First-principles data

Al in place of one N atom in the top plane of the N-terminated ε-TaN(10-11) surface, optimized geometry has Al off its nominal site / RPBE on rescaled rev-vdW-DF2 geometries (remark: the same calculation in rev-vdW-DF2 missed its lab check on pure metals; metastable, as the impurity lies lower away from the site) / substitution energy (Al taken from solid Al, N returned to gaseous NH3 minus 3/2 H2): 1.81 eV / segregation energy (from the like site 4.8 Å deep, negative if this site is favored): -5.51 eV
reaction Ru(C2H5)Cp(CO)2(g) + 7/2 N2H4(g) → Ru(s) + 7 HCN(g) + 2 CO(g) + 17/2 H2(g) / RPBE//rev-vdW-DF2 (remark: this method missed its lab check, putting depositions too far uphill) / electronic reaction energy: 8.69 eV / reaction free energy with each gas at 1 bar (200 °C): -2.38 eV / reaction free energy with each gas at 1 bar (300 °C): -4.18 eV / reaction free energy with each gas at 1 bar (400 °C): -6.01 eV
AlClI3 on the Al/Co-terminated (110) surface of CoAl / optB88-vdW//rev-vdW-DF2 (remark: the same calculation in rev-vdW-DF2 missed its lab check; some starts fell apart, so it may be short-lived) / formation energy (against Al(s), HCl(g), HI(g) and H2(g)): -6.95 eV
the aqueous reaction HBr + Sn(OH)2(CH3)(OSn(OH)2(CH3)) → SnBr(OH)2(CH3) + Sn(OH)3(CH3), undissociated molecules at 1 mol/L in pure water, no explicit solvent / ωB97M-V/C-PCM//B3LYP-D4 (remark: checked against only a few measurements) / Gibbs energy of reaction at 25 °C: -76.5 kJ/mol
two-atom system of uncharged N and Te in free space, lowest state found, E(AB) − E(A) − E(B) / scalar-relativistic PBE0 (remark: not checked against measurements) / interaction energy (0.15 Å apart): 11831.5 eV / interaction energy (0.2 Å apart): 6846.6 eV / interaction energy (0.25 Å apart): 4237.0 eV / interaction energy (0.3 Å apart): 2785.4 eV / interaction energy (0.35 Å apart): 1936.4 eV / interaction energy (0.4 Å apart): 1401.8 eV
the gas-phase dissociative ionization e⁻ + Al(NEtMe)3 → Al(NEtMe)2 + NEtMe⁺ (rearranged) + 2 e⁻ / r2SCAN-D4//ωB97X-D3(BJ) (remark: not checked against measurements) / thermochemical threshold energy at 0 K: 8.95 eV
clean (100) surface of TiN, reaction [C4H11O3Si]* + Ru(tmm)(CO)3 → [C4H11O3Si]Ru(tmm)(CO)2* + CO (Ru(tmm)(CO)3 = tricarbonyl(trimethylenemethane)ruthenium) at a full inhibitor layer of butyltrihydroxysilane (bound by Si(nBu)(OH)3 → SiC4H11O3* + ½ H2; 5.6 per nm²), less one molecule per cell,, 1.78 nm² surface unit cell, gas-phase pressure of 10 Pa / transition-state theory on optB88-vdW//r2SCAN+rVV10 (remark: not checked against measurements; from a constrained structure, not a true saddle; with estimated vibrations) / Arrhenius activation energy of the reaction from the adsorbed state (250 °C): 4.17 eV / log10 of the rate constant of the reaction from the adsorbed state in s⁻¹ (250 °C): -28.9 / log10 of the reaction probability per collision (250 °C): -39.3
bare W(110), reaction Hf(MeCp)2Me(OMe) → Hf(MeCp)2(OMe)* + Me* (Hf(MeCp)2Me(OMe) = methoxo(methyl)bis(methylcyclopentadienyl)hafnium) at a full inhibitor layer of trimethoxy(propyl)silane (bound by Si(nPr)(OMe)3 → SiC5H13O2* + CH2O* + ½ H2; 2.0 per nm²), less one molecule per cell,, 1.48 nm² cell / rev-vdW-DF2//r2SCAN+rVV10 (remark: not checked against measurements; from a constrained structure, not a true saddle; the reference layer relaxed to a lower form) / transition-state energy (relative to the separated reactants): -0.98 eV / activation barrier (from the adsorbed state): 0.57 eV / shift of the transition-state energy by the inhibitor (inhibited less uninhibited surface, each at its best site): 1.56 eV
polar orthorhombic (Pca21) Hf0.5Zr0.5O2 with Al on 6.25% of the cation sites and compensating vacancies on 1.56% of the O sites, (111) film at 0% biaxial strain, one quasi-random Hf15Zr15Al2O63 cell, lowest unconstrained path found for polarization reversal in 32 formula units / r2SCAN+rVV10 (remark: not checked against measurements; the saddle is unconfirmed) / switching barrier: 23.5 meV per formula unit
amorphous HfO2 with 6.7×10¹⁴ OH/cm², reaction O-[C4H12NSi]* + Hf(NEtMe)4 → O-Hf(NEtMe)3* + [C4H12NSi]NEtMe (Hf(NEtMe)4 = tetrakis(ethylmethylamido)hafnium) at a full inhibitor layer of bis(dimethylamino)dimethylsilane (bound by SiMe2(NMe2)2 + H* → SiC4H12N* + C2H7N; 1.7 per nm²), less one molecule per cell,, slab cell with a surface area of 1.19 nm² / HSE06-D3(BJ)//r2SCAN+rVV10 (remark: not checked against measurements; one patch of a glass that a learned potential made) / reaction energy (from the separated reactants to the adsorbed products): -0.66 eV / reaction energy (from the separated reactants to the separated products): -0.41 eV
amorphous InGaZnO_x (In/Ga/Zn molar ratio 5/1/3), In atom (bonded to 6 O; 3.85 Å from the defect) at interstitial H (charge -1; as H on metal; nearest metals Zn at 1.7 Å, In at 1.8 Å, Zn at 2.6 Å, Zn at 3.1 Å and Ga at 3.2 Å) / DFT (r2SCAN) (remark: not checked against measurements; a learned potential made the glass; usually not the lowest form at this charge; without the cell's charged background, about 0.2 eV higher per unit of positive charge; with the core hole its sign may differ) / initial-state In 1s binding-energy shift (relative to its element's mean in the defect-free film): -0.22 eV / initial-state In 1s binding-energy shift (relative to the same atom without the defect): -0.37 eV
amorphous Al2O3 with 7.2 OH per nm², reaction O-H* + MoO2Cl2 → O-MoO2Cl* + HCl at a full inhibitor layer of hexamethyldisilazane (bound by SiMe3(NHSiMe3) + H* → SiC3H9* + SiC3H11N; 2.7 per nm²), less one molecule per cell,, 1.11 nm² cell / optB88-vdW//r2SCAN+rVV10 (remark: not checked against measurements; one patch of a glass that a learned potential made; the slab has a lower form) / transition-state energy (relative to the separated reactants): -0.07 eV / activation barrier (from the adsorbed state): 1.13 eV / reaction energy (from the separated reactants to the adsorbed products): -0.72 eV / reaction energy (from the separated reactants to the separated products): -0.29 eV